Simulation summary

With vdW-DF, we obtain for the (010) facet of double perovskite La₂ZnPtO₆ (8.6 Å film) (remark: doubtful: it includes the strain energy of another functional's geometry) a surface formation energy of 1.40 J m⁻².
With SevenNet-0 (machine-learned potential), we obtain for Hf6InPb (space group P-6m2) a B0 of 107 GPa.
With mTASK, we obtain for Cu at the Si position in cubic perovskite strontium metasilicate (1 in 8) (remark: doubtful: the moment doesn't fit the electron count, so bands are partly filled on this k-mesh) a total magnetization of the cell of 2.335 μB and a maximum atom-resolved spin moment of 0.998 μB.
Calculations on neutral Cd on the K site (8-fold site) in potassium hexachlorocadmate (space group R3̄c, No. 167) (44-atom cell) with r²SCAN+rVV10 yield a theoretical maximum gap around the Fermi energy of 2.473 eV and a theoretical HOMO-LUMO energy gap ΔEHL of 0.777 eV.